Calculated properties

formula, space group, theory, plasma frequency [eV], rms Fermi velocity [×10⁵ m/s], resistivity times mean free path [×10⁻¹⁶ Ω m²], lowest plasma frequency [eV], highest plasma frequency [eV], resistivity times mean free path along best axis [×10⁻¹⁶ Ω m²]
CaNb2F11, "Ibam, #72", r2SCAN meta-GGA, 0.41, 1.23, 378, 0.08, 0.61, 178
Pd3CuGe2, "Ibam, #72", r2SCAN meta-GGA, 5.13, 5.74, 11.5, 4.48, 5.70, 10.1